crystal  case  functional  remark  smallest bonded Hf–O distance [Å]  max. Hf-O bond distance [Å]  bond length between surface Hf and adsorbate Cl [Å]
clean m-HfO$_2$(001)  surface Hf atom (bonded to 5 O, and to Cl of the adsorbate; 0.9 Å below the adsorbate-free surface's top heavy atom; one of 2 alike) beside intact adsorbed AlCl3, coverage 0.95 × 10¹⁴ cm⁻²  r2SCAN+rVV10  the surface is metastable, as it has a lower form; at best metastable, as a reacted form is lower  1.98  2.41  2.53